First-principles data

| crystal | symmetry | functional | density [g/cm³] | mean distance to the nearest neighbour [Å] | lattice constant a [Å] | lattice constant b [Å] | lattice constant c [Å] | mean distance from In to its 4 nearest neighbours [Å] |
|---|---|---|---|---|---|---|---|---|
| Al5In3P4As4 | P1 | r²SCAN | 3.989 | 2.434 | 7.021 | 8.096 | 8.097 | 2.571 |